Within r²SCAN, Hf4Ge3(110) surface (I-43d, No. 220) is found to have a surface formation energy of 1.97 J m-2.
Within r²SCAN, V3Ga2C2(0001) surface (P63/mmc, No. 194) is found to have a surface formation energy of 1.62 J m-2.
IrZn2(001) surface (I4/mmm, No. 139) was studied in r²SCAN, where its surface formation energy equals 0.94 J m-2.
The (201) surface of W8O25 (P-4) was studied in r²SCAN, where its surface formation energy equals 0.69 J m-2.
The (210) surface of B2AsP (Pna21) was studied in r²SCAN+rVV10, where its surface formation energy equals 1.70 J m-2.
PbCdI4(100) surface (Pnma, No. 62) was studied in r²SCAN+rVV10, where its surface formation energy equals 0.09 J m-2.
Within r²SCAN+rVV10, HgCd2F6(010) surface (Immm, No. 71) is found to have a surface formation energy of 0.70 J m-2.
The (20-1) surface of Ca3Y2GeS4 (Cm) was studied in r²SCAN, where its surface formation energy equals 0.71 J m-2.
CaPbTe2(001) surface (I41/amd, No. 141) was studied in r²SCAN+rVV10, where its surface formation energy equals 0.39 J m-2.
Within r²SCAN, aragonite-type samarium orthoborate(112) surface is found to have a surface formation energy of 1.01 J m-2.
Within r²SCAN, the (110) surface of alumotantite (aluminum orthotantalate) is found to have a surface formation energy of 1.40 J m-2.
Within r²SCAN, Mn2Cu2In3(103) surface (Pnma, No. 62) is found to have a surface formation energy of 0.94 J m-2.